Simulation summary

With r2SCAN shifted to the HSE06 gap, we obtain for monoclinic lead selenate a refractive index at 589 nm nearly normal to the ab plane of 1.98, a refractive index at 589 nm for light polarized along b of 1.99 and a n (λ = 589 nm, E at 6° to a) of 2.02. In the lab, PbSeO4 (P21/c) shows a refractive index of 1.98 (at 589 nm, greatest principal value).

Calculations on lanthanum lutetium oxide in R-3c, rhombohedral with r2SCAN shifted to the HSE06 gap yield a n⊥c (λ = 589 nm) of 2.08 and an index of refraction along c at a wavelength of 589 nm of 1.98.

Calculations on potassium hexachlorotungstate(IV) in C2/m, monoclinic with r2SCAN+U+rVV10 shifted to the HSE06 gap yield a refractive index n for 589 nm light polarised at 39° to the c axis of 1.96, a refractive index for 589 nm light polarised at an angle of 40° to the b-axis of 1.99 and a 589 nm index of refraction with vibration direction approximately normal to (100) of 2.04.

Calculations on palladium sulfate in Cc, monoclinic with r2SCAN+rVV10 shifted to the HSE06 gap yield a refractive index at 589 nm normal to the ab plane of 1.70, a RI at 589 nm (along a) of 2.05 and a refractive index at 589 nm for light polarized along b of 2.05.

Calculations on Na₃Cr(CO₃)(PO₄) in P2₁/m, monoclinic with r2SCAN+U shifted to the HSE06 gap yield a refractive index at 589 nm for light polarized along b of 1.56, a n (λ = 589 nm, E at 23° to a) of 1.62 and a refractive index n for 589 nm light polarised at 24° to the c axis of 1.63.

With r2SCAN+U shifted to the HSE06 gap, we obtain for CeAc₂NiO₆ in C2/m, monoclinic a refractive index at 589 nm for light polarized along b of 2.12, a n (λ = 589 nm, E at 7° to a) of 2.14 and a refractive index at 589 nm nearly normal to the ab plane of 2.18.

Calculations on CaCdUF₈ in I-4m2, tetragonal with r2SCAN+U shifted to the HSE06 gap yield a n⊥c (λ = 589 nm) of 1.55 and an index of refraction along c at a wavelength of 589 nm of 1.53.

Calculations on aluminum monotelluride in C2/m, monoclinic with r2SCAN+rVV10 shifted to the HSE06 gap yield a refractive index at 589 nm normal to the ab plane of 2.76, a refractive index at 589 nm for light polarized along b of 2.92 and a RI at 589 nm (along a) of 2.97.

Calculations on C₃₄H₂₆ in P-1, triclinic with r2SCAN+rVV10 shifted to the HSE06 gap yield a refractive index for 589 nm light polarised at an angle of 36° to the b-axis of 1.70, a refractive index n for 589 nm light polarised at 23° to the c axis of 2.07 and a n (λ = 589 nm, E at 32° to a) of 2.88.

With r2SCAN shifted to the HSE06 gap, we obtain for NaBiO₂ in C2/c, monoclinic a refractive index at 589 nm for light polarized along b of 2.26, a refractive index n for 589 nm light polarised at 48° to the c axis of 2.38 and a n (λ = 589 nm, E at 10° to a) of 2.40.

Calculations on Ba₂LaNbO₆ in R-3, rhombohedral with r2SCAN shifted to the HSE06 gap yield a n⊥c (λ = 589 nm) of 2.12 and an index of refraction along c at a wavelength of 589 nm of 2.09.

With r2SCAN+rVV10 shifted to the HSE06 gap, we obtain for calcium phosphide in C2/m, monoclinic a refractive index at 589 nm for light polarized along b of 2.81, a refractive index n for 589 nm light polarised at 42° to the c axis of 2.86 and a n (λ = 589 nm, E at 34° to a) of 2.90.

With r2SCAN+U+rVV10 shifted to the HSE06 gap, we obtain for Cs₃V₂Br₉ in P6₃/mmc, hexagonal a n⊥c (λ = 589 nm) of 1.97 and an index of refraction along c at a wavelength of 589 nm of 1.98.

With r2SCAN+U shifted to the HSE06 gap, we obtain for LiTl2MnF6 in I4/mmm a n⊥c (λ = 589 nm) of 1.85 and an index of refraction along c at a wavelength of 589 nm of 1.77.

With r2SCAN+U+rVV10 shifted to the HSE06 gap, we obtain for Tl₂MoI₂Cl₄ in C2/m, monoclinic a n (λ = 589 nm, E at 12° to a) of 2.36, a refractive index n for 589 nm light polarised at 22° to the c axis of 2.44 and a refractive index at 589 nm for light polarized along b of 2.47.

Calculations on C₁₃H₁₈BrNO in P2₁, monoclinic with r2SCAN+rVV10 shifted to the HSE06 gap yield a refractive index at 589 nm for light polarized along b of 1.66, a n (λ = 589 nm, E at 34° to a) of 1.70 and a refractive index n for 589 nm light polarised at 41° to the c axis of 1.80.